Calculated properties

## ordered inverse spinel Zn₂SnO₄ [P4₁22], (110) face, terminated by half a layer of Zn, with ZnO beneath, from the bulk band edges
HSE06 results
E_vac − E_VBM: 7.21 eV
experiment: Zn2SnO4 (Fd-3m): ionisation energy 7.94 eV

## Be1 Te2 Zn1 [I4̄2d], (101) face, terminated by half a layer of Te, with Zn beneath, from the bulk band edges
r2SCAN+rVV10 results
E_vac − E_VBM: 5.86 eV

## Ge1 N4 Sn1 Zn2 [I4̄], (101) face, terminated by half a layer of Zn, with N and Zn beneath, from the bulk band edges
r2SCAN results
E_vac − E_VBM: 6.09 eV

## F6 K2 Na1 Ni1 [I4/mmm], (110) face, NaNiF₄-terminated, with F beneath, from the bulk band edges
HSE06 results
E_vac − E_VBM: 7.78 eV

## Ba1 Se3 [P4̄2₁m], (100) face, Se-terminated, with BaSe beneath, from the bulk band edges
HSE06 results
E_vac − E_VBM: 5.99 eV

## Ge5 S1 Te4 [Imm2], (010) face, GeTe-terminated, with Te beneath, from the bulk band edges
r2SCAN+rVV10 results
E_vac − E_VBM: 4.23 eV

## Ag1 Au1 F6 Pd1 [P4₂nm], (100) face, F-terminated, with 2 F beneath, from the bulk band edges
HSE06 results
E_vac − E_VBM: 7.95 eV

## Zn2Ge2AsP3 [C2], (001) surface, ending in half a plane of As over Zn, from the bulk band edges
r2SCAN results
E_vac − E_VBM: 4.73 eV

## stannite-type Cu₂MnSnSe₄, (110) face, MnSnSe₂-terminated, with Cu₂Se₂ beneath, from the bulk band edges
r2SCAN results
E_vac − E_VBM: 5.28 eV

## MgTi2(PO4)3 [R-3c], (11-26) surface, ending in O (out of 4 O) over 2 O, O (out of P2O), 2 Ti, PO3, half a plane of Mg, 2 P (out of P2O), 3 O (out of 4 O) and O, from the bulk band edges
r2SCAN results
E_vac − E_VBM: 4.90 eV

## AuAlSe2 [Ibam], (010) surface, ending in Se over AuAl, from the bulk band edges
HSE06 results
E_vac − E_VBM: 5.24 eV

## Ba1 O6 Sr1 Ti2 [I4mm], (110) face, Ti₂O₄-terminated, with BaSrO₂ beneath, from the bulk band edges
r2SCAN results
E_vac − E_VBM: 6.62 eV

## spinel MgFe₂O₄, (310) face, terminated by half a layer of FeO₂, with O beneath, from the bulk band edges
HSE06 results
E_vac − E_VBM: 6.93 eV

## BaCuScSeS2 [Cmcm], (011) surface, ending in Cu over SeS, from the bulk band edges
r2SCAN results
E_vac − E_VBM: 5.04 eV

## Cu2Nb8O21 [C2/m], (100) surface, ending in Nb over 2 O, from the bulk band edges
r2SCAN results
E_vac − E_VBM: 4.73 eV

## cubic Bi₂Sn₂O₇, (100) face, terminated by half a layer of Bi₂Sn₂, with O beneath, from the bulk band edges
HSE06 results
E_vac − E_VBM: 5.96 eV

## Al2 S4 Sr1 [Fddd], (001) face, terminated by half a layer of Sr, with S beneath, from the bulk band edges
r2SCAN results
E_vac − E_VBM: 4.76 eV

## La3 N1 O1 Se2 [C2/m], (010) face, La3 N1 O1 Se2-terminated, with La3 N1 O1 Se2 beneath, from the bulk band edges
HSE06 results
E_vac − E_VBM: 4.67 eV

## zinc-blende CdSe [F-43m], (110) surface, ending in CdSe over CdSe, from the bulk band edges
HSE06 results
E_vac − E_VBM: 6.26 eV
experiment: CdSe (wurtzite, P63mc): ionisation energy 6.62 eV ((110) face, photothreshold)

## O6 Sn1 Ta2 [C2/c], (110) face, terminated by half a layer of O, with Ta, 2 O, Sn, O, O and O beneath, from the bulk band edges
HSE06 results
E_vac − E_VBM: 6.06 eV

## Co1 Cs3 N6 O12 [Fm3̄], (111) face, terminated by half a layer of Cs, with 3 O beneath, from the bulk band edges
HSE06 results
E_vac − E_VBM: 6.33 eV

## Bi1 Br4 Te2 [P1̄], (010) face, Br-terminated, with BiBr beneath, from the bulk band edges
HSE06 results
E_vac − E_VBM: 7.06 eV

## double perovskite La₂CoFeO₆ [R3̄], (101̄4) face, terminated by 2 O, with La₂CoFeO₂ beneath, from the bulk band edges
HSE06 results
E_vac − E_VBM: 6.68 eV

## Be1 Cd1 S2 [Pmc2₁], (100) face, BeS-terminated, with CdS beneath, from the bulk band edges
HSE06 results
E_vac − E_VBM: 6.77 eV